DFT-LDA run on antipolar orthorhombic (Pbca) ZrO2 with N on 1.56% of the anion sites and F on 1.56% of the anion sites, unstrained Zr32O62NF supercell (remark: not checked against measurements) finished: short lattice constant of the pseudocubic cell = 4.992 Å, intermediate pseudo-cubic cell parameter = 5.040 Å, pseudocubic long-axis length = 5.210 Å